ScSb (space group P63/mmc, #194) by PET-OMat-S (machine-learned potential) -> C44 56.03 GPa, Poisson's ratio (Voigt–Reuss–Hill average) 0.274, polycrystalline longitudinal sound velocity 4.546 km s⁻¹, isotropic aggregate V_S 2.537 km s⁻¹, Debye temperature Θ_D from the average sound velocity 283.1 K
Hf3GeO (space group Cmcm, #63) by SevenNet-l3i5 (machine-learned potential) -> heat of formation -1.40 eV atom⁻¹
Ga4Ca2Na (space group Immm, #71), (100) biaxial strain, ε = -1.5% by r2SCAN -> average volume per atom 23.9 A^3/atom
beta-FeBiO3 by PBEsol (remark: not the ground state) -> magnetic moment 0.68 μB per atom [expt.: FeBiO3 (perovskite): saturation moment per atom = 0.01 μB (in a saturating field, 5 K, weak ferromagnetism of canted antiferromagnet, epitaxial film, SQUID magnetometry)]
Ag3Ta (space group Fm-3m, #225) by PBEsol -> heat of formation 0.39 eV atom⁻¹
AlInAs2 (space group P3m1, #156), keeping the GaAlAs2 lattice by evGW0@PBEsol -> calculated band gap E_g 1.30 eV
KLaZrSnO6 (space group P-42c) by HSE06 (remark: doubtful: it includes the strain energy of another functional's geometry) -> relative energy E_rel (reference: I-4 ordering) 8.623 meV per atom
paraelectric thiourea (CH4N2S), under 8 GPa pressure by r2SCAN+D4 -> calculated smallest valence-to-conduction band gap at the same k-point 3.297 eV
CoRuAcO6 (space group P312, #149), (10-10) biaxial strain, ε = -3% by r2SCAN -> magnetic moment 0.22 μB per atom
Ni2TiSc (space group P4/mmm, #123) by PBEsol -> average volume per atom 14.3 A^3/atom
Hg3PbTe4 (space group P-43m) by WC -> m_e* 0.19 mₑ
Mo3NbCN3 (space group Amm2), on the lattice of Zr3NbCN3 by LDA -> N(E) within ~0.2 eV of E_F 0.741 states/eV per atom